According to HSE06, VPt2S6 (R-3) (spins ferromagnetic) (remark: doubtful: the run may have ended in a false, metastable or unconverged electronic or spin state) has a theoretical energy gap of 0.00 eV.
According to r²SCAN+rVV10, trigonal As$_2$Te$_3$W (P$\bar{3}$m1) (on the lattice of As2SbTe3) has a mean nearest-neighbour distance of 2.807 Å and an average distance from the W site to its 3 nearest neighbors of 2.618 Å.